We ran GGA-PBEsol on SrCaMgSe3 (strontium calcium magnesium selenide) (C2/c) (remark: doubtful: the cell and its end members may not have kept one structure) and found that its enthalpy of mixing ΔH_mix from the Immm end members Ca2MgSe3 and Sr2MgSe3 is 6.959 meV atom⁻¹.